trigonal Cd₂PCl (P3m1), (11-20) surface plane, 8.6-Å-thick slab; DFT (LDA) (remark: doubtful: it includes the strain energy of another functional's geometry); specific surface energy: 0.27 J/m^2
D03 Fe₃Co (Fm-3m), (110) surface plane, 4.0-Å-thick slab; PET-OMat-S (machine-learned potential); specific surface energy: 2.42 J/m^2
cubic Ru (ruthenium) (Fm-3m), (110) surface plane, 8.0-Å-thick slab; DFT-PBE (remark: doubtful: it includes the strain energy of another functional's geometry); specific surface energy: 2.81 J/m^2
tetragonal LaYSi (I4/mmm), (100) surface plane, 4.4-Å-thick slab; DFT-PBEsol; specific surface energy: 0.92 J/m^2
InAlNSb (P3m1), (11-20) surface, 5.8 Å film; DFT-PBEsol; specific surface energy: 0.43 J/m^2
tetragonal ZrCuSiP (P4/nmm), (100) surface plane, 7.1-Å-thick slab; DFT (r2SCAN) (remark: doubtful: it includes the strain energy of another functional's geometry); specific surface energy: 1.91 J/m^2
MgPbSSe (R3m), (11-20) surface, 4.0 Å film; PET-OMat-S (machine-learned potential); specific surface energy: 0.18 J/m^2
tetragonal Tl₂FeGeTe₄ (I-42m), (100) surface plane, 12.3-Å-thick slab; SevenNet-l3i5 (machine-learned potential); specific surface energy: 0.09 J/m^2
TiN (titanium nitride), (001) surface plane, 12.6-Å-thick slab; PET-MAD-S 1.6 (machine-learned potential); specific surface energy: 1.31 J/m^2
AlCu (R-3m), (10-10) surface, 5.6 Å film; PET-OMat-S (machine-learned potential); specific surface energy: 1.11 J/m^2
LiBSe2 (P3m1), (11-20) surface, 7.0 Å film; DFT-PBE (remark: doubtful: it includes the strain energy of another functional's geometry); specific surface energy: -0.35 J/m^2
tetragonal LiTiO₂ (I4₁/amd), (001) surface plane, 4.2-Å-thick slab; r2SCAN+rVV10 (remark: doubtful: it includes the strain energy of another functional's geometry); specific surface energy: 1.20 J/m^2
dhcp aluminum, (0001) surface plane, 7.1-Å-thick slab; PET-OMAD-S (machine-learned potential); specific surface energy: 0.97 J/m^2 [expt.: Al (fcc, Fm-3m): mean surface energy = 1.14 J/m²]
ferroelectric LiNbO3 (R3c), (11-20) surface, 5.2 Å film; PET-OMat-S (machine-learned potential); specific surface energy: 0.81 J/m^2
hexagonal Os (osmium) (P6₃/mmc), (10-10) surface plane, 7.1-Å-thick slab; PET-OMat-S (machine-learned potential); specific surface energy: 3.24 J/m^2
trigonal TaNbN (P3m1), (11-20) surface plane, 6.2-Å-thick slab; PW91 (remark: doubtful: it includes the strain energy of another functional's geometry); specific surface energy: 2.78 J/m^2
rhombohedral HgCdSeTe (R3m), (11-20) surface plane, 6.8-Å-thick slab; DFT-PBE; specific surface energy: 0.18 J/m^2
monoclinic Mo₃Ag₂ (C2/m), (100) surface plane, 13.6-Å-thick slab; DFT (r2SCAN); specific surface energy: 2.60 J/m^2
monoclinic Hf₂VC₃ (C2/m), (100) surface plane, 6.8-Å-thick slab; PET-OMat-S (machine-learned potential); specific surface energy: 1.67 J/m^2
CsGaS₂-mC16, (001) surface plane, 11.0-Å-thick slab; PBE+D3 (remark: doubtful: it includes the strain energy of another functional's geometry); specific surface energy: 0.49 J/m^2
orthorhombic HfO₂ (hafnium oxide) (Pca2₁), (100) surface plane, 7.8-Å-thick slab; DFT-PBEsol (remark: doubtful: the cells may differ in a second way, such as a distortion that only some of them made, so their differences needn't come from the stated change); specific surface energy: 1.54 J/m^2
rhombohedral lanthanum gallate (R-3c), (11-20) surface plane, 11.1-Å-thick slab; PBEsol+D3 (remark: doubtful: it includes the strain energy of another functional's geometry); specific surface energy: 1.53 J/m^2
L12 MnNi₃, (111) surface plane, 8.2-Å-thick slab; DFT-PBEsol (remark: doubtful: it includes the strain energy of another functional's geometry); specific surface energy: 2.38 J/m^2
LaNi2P2 (I4/mmm), (100) surface, 7.9 Å film; r2SCAN+rVV10 (remark: doubtful: it includes the strain energy of another functional's geometry); specific surface energy: 1.47 J/m^2
tetragonal Ni₃IrGe₂Si₂ (I4mm), (100) surface plane, 4.6-Å-thick slab; CHGNet 0.3.0 (machine-learned potential); specific surface energy: 0.53 J/m^2
GeSiN2O (P21), (100) surface, 4.8 Å film; revPBE (remark: doubtful: it includes the strain energy of another functional's geometry); specific surface energy: 1.52 J/m^2
InGaAlP3 (P3m1), (11-20) surface, 8.0 Å film; DFT-PBEsol (remark: doubtful: it includes the strain energy of another functional's geometry); specific surface energy: 0.82 J/m^2
hcp silver, (0001) surface plane, 7.1-Å-thick slab; DFT-PBEsol; specific surface energy: 1.02 J/m^2 [expt.: Ag (Fm-3m): mean surface energy = 1.12 J/m² (at the melting point)]
trigonal GaAlN₂ (P3m1), (11-20) surface plane, 9.4-Å-thick slab; DFT-PBEsol; specific surface energy: 2.12 J/m^2
PdIr (R-3m), (10-11) surface, 4.7 Å film; PET-MAD-S 1.6 (machine-learned potential); specific surface energy: 2.23 J/m^2
rhombohedral CuGaTe₂ (copper gallium telluride) (R-3m), (11-20) surface plane, 8.1-Å-thick slab; DFT-PBE; specific surface energy: 0.30 J/m^2
VTaSe4 (Cmmm), (100) surface, 8.7 Å film; DFT-PBEsol (remark: doubtful: it includes the strain energy of another functional's geometry); specific surface energy: 0.42 J/m^2